Computed values

At the rev-vdW-DF2//r2SCAN+rVV10 level, the reaction HfCp(NMe2)3 → Hf(C5H5)(NMe2)2* + NMe2* (HfCp(NMe2)3 = (cyclopentadienyl)tris(dimethylamido)hafnium) at a full inhibitor layer of acetylacetone (enol) (bound by Hacac → C5H7O2* + ½ H2; 2.5 per nm²), less one molecule per cell, on bare Ru(0001) (1.57 nm² cell) (remark: not checked against measurements; from a constrained structure, not a true saddle) shows an energy of the transition state with respect to the separated reactants of 0.76 eV, an activation energy from the adsorbed state of 1.70 eV and a change in transition-state energy due to the inhibitor (inhibited − uninhibited, most favorable site on each) of 2.54 eV.
According to r2SCAN+rVV10, the reaction O-H* + Ru(tmm)(CO)3 → O-Ru(CO)3(tmm·H)* (Ru(tmm)(CO)3 = tricarbonyl(trimethylenemethane)ruthenium) at a full inhibitor layer of pivalic acid (bound by tBuCOOH + OH* → C5H9O2* + H2O; 0.7 per nm²) on methylated amorphous SiO2 with 2.8 Si-CH3/nm² and 1.4 OH/nm² (model of SiOCH) (supercell area of 1.45 nm²) (remark: not checked against measurements; one patch of a glass that a learned potential made; the slab may have a lower form) has an energy of the transition state with respect to the separated reactants of 0.94 eV, an activation energy from the adsorbed state of 1.49 eV, a change in transition-state energy due to the inhibitor (inhibited − uninhibited, most favorable site on each) of 0.48 eV and an energy of the adsorbed products relative to the separated reactants of -0.12 eV.
According to rev-vdW-DF2//r2SCAN+rVV10, the reaction TaCl5 → TaCl5* (between the inhibitors) at a full inhibitor layer of (dimethylamino)trimethylsilane (bound by SiMe3(NMe2) → SiC5H14N* + ½ H2; 2.0 per nm²) on clean W(110) surface (supercell area of 1.48 nm²) (remark: not checked against measurements; the inhibitors move aside, over an unknown barrier; the top may be a constrained point on the way into the layer) has an energy of the transition state with respect to the separated reactants of -0.14 eV and an activation energy from the adsorbed state of 0.45 eV.
According to optB88-vdW//r2SCAN+rVV10, the reaction [C6H5N]H* + AlMe2(OiPr) → [C6H5N]AlMe(OiPr)* + CH4 (AlMe2(OiPr) = isopropoxodimethylaluminium) at a full inhibitor layer of aniline (bound by aniline + OH* → C6H6N* + H2O; 4.5 per nm²), less one molecule per cell, on amorphous Al2O3 with 7.2 OH per nm² (1.11 nm² cell) (remark: not checked against measurements; one patch of a glass that a learned potential made; the slab has a lower form) has an energy of the transition state with respect to the separated reactants of -0.14 eV, an activation energy from the adsorbed state of 0.99 eV, an energy of the adsorbed products relative to the separated reactants of -1.44 eV and a reaction energy including product desorption, relative to the separated reactants of -1.41 eV.